Simulation summary

Within DFT (r2SCAN), LiV2F6 (P-31c) is found to have a mass density of 3.80 g/cc, a cohesive energy of the solid of 5.02 eV per atom and a density of states at the Fermi level of 0.462 per eV per atom.

MoCoSr2O6 (Fm-3m) was studied in r2SCAN+U, where its magnetization M equals 0.00 Bohr magnetons per atom.

Within hybrid DFT (HSE06), NiLi2F4 (Imma) is found to have a theoretical minimum direct energy gap of 6.43 eV.

Within DD-r2SCANH with spin-orbit coupling, K3ZnPH2 (R3m) is found to have a theoretical band gap of 2.73 eV.

CuPb2F6 (P21) was studied in DFT (r2SCAN), where its max. atomic moment equals 0.74 Bohr magnetons, its μ_0M_s equals 0.00 T and its min(E_non-FM) − EFM equals -10 meV per magnetic atom.

Within hybrid DFT (HSE06), MgAlF5 (Immm) is found to have a ΔHf of -3.67 eV per atom.

V2SrF6 (Fddd) (ion: Sr, by: vacancy, directions: 1) was studied in a learned potential (on structures that it relaxed and DFT didn't), where its MLIP energy barrier for strontium migration via the vacancy mechanism equals 1.15 eV.

Cr3N2 (I4/mmm) was studied in DFT (PBE), where its magnetization M equals 0.00 Bohr magnetons per atom.